DFT-r2SCAN gives a (11-1)-oriented surface of chromium iron phosphide (Cr$_2$FeP$_3$) [P2$_1$/c] a WF of 5.05 eV.
r2SCAN+rVV10 gives K$_4$LiBi$_{11}$Fe$_{12}$O$_{38}$ [F-43m] a shear modulus μ of 18 GPa and a Young modulus of 52 GPa.
DFT-r2SCAN gives Cr6C [P4/mmm] an average volume per atom of 11.8 A^3/atom.
DFT-r2SCAN predicts that In$_2$SiO$_3$ [Cmc2$_1$] has a theoretical smallest direct band-gap energy E$_g$,dir of 1.01 eV.
DFT-r2SCAN predicts that strontium nickel nitride (Sr$_2$NiN$_2$) [I4/mmm] has a shear modulus μ of 41 GPa and a Young modulus of 104 GPa.
LDA+U, by the generalised Bloch theorem gives manganese iron indium oxide (MnFe$_3$In$_4$O$_{12}$) [Pmma] a spin-spiral energy gain over the lowest collinear state from the generalized Bloch theorem of 5.0 meV per magnetic atom and a spin-spiral wavelength λ (generalised Bloch theorem) of 16 Å.
DFT-r2SCAN gives GaAlBN$_3$ [P2$_1$] a mass density of 4.15 g/cc, an E$_{hull}$ (compound itself excluded from the hull) of 64 meV per atom and a cohesive energy of 5.66 eV per atom.
DFT-r2SCAN predicts that bismuth technetium oxide (Bi$_2$Tc$_2$O$_7$) [I-42d] has a largest atomic magnetic moment of 1.58 Bohr magnetons, a spontaneous magnetization of 0.00 T and a magnetic energy difference ΔE = E$_{other}$ − E$_{FM}$ (lowest-energy other order) of -138.1 meV per magnetic atom.
the RPA on formation and cohesion (on r2SCAN's orbitals) gives magnesium platinum oxide (MgPt$_3$O$_6$) [Cmmm] a formation energy in the random phase approximation of -1.06 eV per atom and a RPA atomization energy per atom of 4.35 eV per atom.
DFT-r2SCAN predicts that Ti3C2 [P-3m1] has a magnetic moment of 0.00 μ_B/atom.
r2SCAN+rVV10 predicts that nickel manganese telluride (NiMnTe$_3$) [Cm] has a mass density of 7.01 g/cc, an E$_{hull}$ (compound itself excluded from the hull) of 96 meV per atom, a cohesive energy of 3.45 eV per atom and a total DOS at the Fermi energy of 0.49 per eV per atom.
the RPA on the volume (on r2SCAN's orbitals) gives Cs2AgSb [Cmcm] a V$_{RPA}$ of 40.84 A^3/atom.